Calculated properties

La3Al11 (C2/m), Y substituting for La (site 2 of 2), 1 in 6 | PBEsol | lattice parameter a: 13.69 Å | lattice constant b: 10.03 Å | cell parameter along the c axis: 4.373 Å | doped-site bond distance d_avg, averaged over the 16 nearest neighbours: 3.307 Å | ΔV/V (per-atom volumes): -1.208 %
Nb2CP MAX phase, niobium-site tantalum (Ta_Nb), substituted fraction x = 1/16 | PBEsol | lattice parameter a: 3.263 Å | cell parameter along the c axis: 11.53 Å | doped-site bond distance d_avg, averaged over the 3 nearest neighbours: 2.196 Å | ΔV/V (per-atom volumes): -0.006 %
AlN (F-43m), S substituting for N, 1 in 27 | PBE | lattice parameter a: 4.437 Å | doped-site bond distance d_avg, averaged over the 4 nearest neighbours: 2.220 Å | ΔV/V (per-atom volumes): 2.299 %
BaScO2I (Cmcm) | PBEsol | lattice parameter a: 6.043 Å | lattice constant b: 13.73 Å | cell parameter along the c axis: 5.654 Å